crystal	symmetry	case	theory	work function [eV]
BaAg2(11-20) surface	P6/mmm	film 12.0 angstroms in thickness	mBEEF	3.0
MnFe4(0001) surface	R-3m	film 4.0 angstroms in thickness	WC	3.6
Sc2In2GaN5(100) surface	C2/m	film 18.4 angstroms in thickness	DFT (r2SCAN)	5.3
WMo	-	(100)-cut slab, approx. thickness 8 Å, Ta instead of the outermost Mo	hybrid DFT (HSE06)	4.1
ZrNbAlC	P-6m2	(11-20) surface, 4.8 Å film	DFT (LDA)	3.4
Ir2AuSi2(101) surface	I4/mmm	film 10.4 angstroms in thickness	DFT-PBEsol	4.7
Mo2CoNi2Si4(11-20) surface	P-3m1	film 5.6 angstroms in thickness	HSEsol	4.3
TiV2	-	(110)-cut slab, approx. thickness 9 Å, Zr instead of the outermost Ti	DFT (r2SCAN)	4.3
Mg4PdAu2	-	(0001) film, about 15 Å thick (on the ordered crystal's own axes), with Ag for the outermost Mg	rev-vdW-DF2	4.3
Y6AsSb5(010) surface	C2/m	film 19.3 angstroms in thickness	DFT (r2SCAN)	4.1
AgSn2Se3(010) surface	Immm	film 11.4 angstroms in thickness	DFT (LDA)	4.5
Mg2Ga2Al3(100) surface	C2/m	film 9.5 angstroms in thickness	mBEEF	4.2
Fe5Pt2PdNi2(110) surface	P4/mmm	film 3.7 angstroms in thickness	DFT (r2SCAN)	4.8
ReFeP	Pnma	(010) surface, 7.5 Å film	DFT-PBEsol	5.0
MgIn8	I4/mmm	(001) surface, 9.8 Å film	WC	3.9
IrSnSe(110) surface	P2_1/c	film 8.6 angstroms in thickness	optB86b-vdW	5.2
ZrWMoN2(010) surface	Cc	film 5.2 angstroms in thickness	r2SCAN+SOC	3.4
HfTiNbSn(110) surface	P4mm	film 4.9 angstroms in thickness	hybrid DFT (HSE06)	4.6
Sc2NiGa	P4/mmm	(110) surface, 6.8 Å film	HISS	3.8
MgCuS2(11-20) surface	P3m1	film 5.7 angstroms in thickness	DFT-PBEsol	5.5
Ca2LaY	P4mm	(110) surface, 10.5 Å film	hybrid DFT (HSE06)	2.7
Sc2NiAl(110) surface	P4/mmm	film 6.8 angstroms in thickness	DFT (LDA)	4.0
FeNi2(001) surface	Cmcm	film 5.2 angstroms in thickness	DFT-PBEsol	4.9
Mo2CSi(11-20) surface	P-6m2	film 7.4 angstroms in thickness	MS-B86bl	4.0